DFT results

Task: estimate the BEEF-vdW result for a neutral La vacancy (12-fold site) in La2Pt3Zn2 [P21/m] (28-atom cell).
Answer: density of electronic states g(E) within roughly 0.4 eV on either side of the Fermi level 0.447 states/eV per atom

Q: What does OFR2 give for monoclinic Hf2Zr2C2SO [P2/m, No. 10]?
A: The density of electronic states g(E) within roughly 0.4 eV on either side of the Fermi level is 0.282 states/eV per atom.